First-principles data

InGaZnO₄ (amorphous, low density, 5.24 g/cm³), defect-free
functional: HSE06 on r2SCAN geometries
remark: such values missed their lab check; a learned potential made the glass
mean size of the quadrupole coupling C_Q of ⁶⁷Zn (highest of 8 quenched samples): 30.2 MHz
scatter (1σ) of the mean size of the quadrupole coupling C_Q of ⁶⁷Zn (over 8 quenched samples): 2.2 MHz
mean size of the quadrupole coupling C_Q of ⁷¹Ga (mean over 8 quenched samples): 16.5 MHz
mean size of the quadrupole coupling C_Q of ⁷¹Ga (lowest of 8 quenched samples): 14.5 MHz
mean size of the quadrupole coupling C_Q of ⁷¹Ga (highest of 8 quenched samples): 18.2 MHz
scatter (1σ) of the mean size of the quadrupole coupling C_Q of ⁷¹Ga (over 8 quenched samples): 1.2 MHz